ordered Sc2Te1.75S1.25 [C2] was studied in MACE-MPA-0 (machine-learned potential), where its formation energy equals -1.48 eV per atom.